With rev-vdW-DF2, we obtain for the decomposition SiI₂N(CH₃)₂* → N(CH₃)₂* + SiI₂* on MoSi₂(110) (tetragonal, Mo/Si-terminated) (remark: the barrier may be far too high, as the path may not begin at the reactant's lowest pose) a nitrogen-silicon distance in the activated complex (bond being broken) of 3.36 angstrom, an absolute value of the transition-state imaginary frequency, frozen slab of 62 cm^-1, a net charge on the adsorbate at the saddle point (Bader partitioning) of -0.68 e and a zero-point energy correction to the forward activation energy of -0.05 eV.
With rev-vdW-DF2, we obtain for the elementary step SiH₃N(CH₃)₂* → N(CH₃)₂* + SiH₃* on CoSi(100) (Co/Si termination) precovered with 1.9 Cp per nm² (lateral cell area: 1.56 nm²) a nitrogen-silicon distance in the activated complex (bond being broken) of 2.83 angstrom, an absolute value of the transition-state imaginary frequency, frozen slab of 224 cm^-1, a net charge on the adsorbate at the saddle point (Bader partitioning) of -0.57 e and a zero-point energy correction to the forward activation energy of -0.07 eV.
With rev-vdW-DF2, we obtain for SiF₃N(CH₃)₂(a) → N(CH₃)₂(a) + SiF₃(a) at the Si-terminated Mo₅Si₃(110) surface (remark: DFT didn't follow the whole path) a nitrogen-silicon distance in the activated complex (bond being broken) of 1.81 angstrom, an absolute value of the transition-state imaginary frequency, frozen slab of 66 cm^-1, a net charge on the adsorbate at the saddle point (Bader partitioning) of -0.13 e and a zero-point energy correction to the forward activation energy of 0.00 eV.
Calculations on the reaction SiH3N(CH3)2* → N(CH3)2* + SiH3* on Si-terminated TaSi2(10-12) precovered with 11.8 Si per nm² (1.53 nm² cell) with rev-vdW-DF2 yield a nitrogen-silicon distance in the activated complex (bond being broken) of 2.40 angstrom, an absolute value of the transition-state imaginary frequency, frozen slab of 192 cm^-1, a net charge on the adsorbate at the saddle point (Bader partitioning) of -0.35 e and a zero-point energy correction to the forward activation energy of -0.05 eV.